Ge2 S3 Sb1 [P2₁/m]; r²SCAN+rVV10; C46 10.9 GPa